## perovskite cell of 8 BaTiO3 units with co-substitution of 2 Ba by Bi and 2 Ti by Sc, stress-free monoclinic Cm structure, one SQS configuration
HSE06 on r2SCAN+rVV10 geometries results
remark: not checked against measurements
calculated band gap Eg: 4.1 eV

## layered hexagonal (held flat) AlN with Mg on 25% of the cation sites and Ta on 12.5% of the cation sites, clamped to the wurtzite phase's (0001) plane at -3% biaxial strain, one quasi-random Al30Mg12Ta6N48 cell
DFT (PBEsol) results
remark: the same calculation in HSE06 missed its lab check
calculated band gap Eg (counting any defect levels): 0.7 eV

## tetragonal P42/nmc phase of HfO2 with Ca on 3.12% of the cation sublattice, 1.56% of O sites vacant for charge compensation and a further 1.56% vacant without compensation, fully relaxed, single Hf31CaO62 SQS
HSE06 hybrid DFT results
remark: not checked against measurements; the tetragonal cell is distorted, and is tetragonal only on average
calculated band gap Eg (counting any defect levels): 2.4 eV

## antipolar orthorhombic (Pbca) Hf0.5Zr0.5O2 with Ca on 6.25% of the cation sites and compensating vacancies on 3.12% of the O sites, clamped to the polar phase's (001) plane at 0% biaxial strain, in its own lowest orientation, one quasi-random Hf15Zr15Ca2O62 cell
HSE06 on r2SCAN+rVV10 geometries results
remark: not checked against measurements
calculated band gap Eg (counting any defect levels): 5.3 eV

## a bilayer of GaSe-type Ga2SeTe (Se-Ga-Ga-Te from the bottom) on SnSe2 in AbC BccB stacking, sites lettered from the bottom, anions in capitals, strained to a common lattice
HSE06 on r2SCAN+rVV10 geometries results
remark: not checked against measurements
calculated band gap Eg: 0.6 eV

## tetragonal (P42/nmc) ZrO2 with Mg on 6.25% of the cation sites and Nb on 12.5% of the cation sites, stress-free, one quasi-random Zr26Nb4Mg2O64 cell
HSE06 hybrid DFT results
remark: not checked against measurements; the tetragonal cell is distorted, and is tetragonal only on average
calculated band gap Eg (counting any defect levels): 4.8 eV

## wurtzite Al0.75Sc0.25N with As on 2.08% of the anion sites, stress-free, one quasi-random Al36Sc12N47As cell
HSE06 on r2SCAN+rVV10 geometries results
remark: this method missed its lab check
calculated band gap Eg (counting any defect levels): 3.9 eV

## SrTiO3–SrHfO3 perovskite superlattice with (110) orientation, 1/3 cation-layer period, stress-free, P21 symmetry
DD-PBE0 on r2SCAN+rVV10 geometries results
remark: not checked against measurements
calculated band gap Eg: 5.3 eV

## Lu-doped wurtzite GaN with Lu on 33.3% of cation sites, (0001) layer biaxially strained by +2%, one Ga32Lu16N48 quasirandom cell, no configurational averaging
HSE06 on r2SCAN+rVV10 geometries results
remark: this method missed its lab check
calculated band gap Eg (counting any defect levels): 2.9 eV

## parallel bilayer GaSe with AbbA BccB stacking, ε_biaxial = -4%, registry given bottom first, anions in caps
HSE06 on r2SCAN+rVV10 geometries results
remark: not checked against measurements
calculated band gap Eg: 2.9 eV

## tungsten- and nitrogen-doped TiO2 anatase (1 W in place of titanium and 2 N in place of oxygen in 16 formula units), most stable configuration found, stress-free, Pm symmetry
HSE06 on r2SCAN+rVV10 geometries results
remark: not checked against measurements
calculated band gap Eg: 3.1 eV

## polar orthorhombic (Pca21) ZrO2 with Nd on 6.25% of the cation sites and compensating vacancies on 1.56% of the O sites, (111) layer biaxially strained by -2%, one Zr30Nd2O63 quasirandom cell, no configurational averaging
DFT (PBEsol) results
remark: not checked against measurements; 4f levels left out
calculated band gap Eg (counting any defect levels): 3.6 eV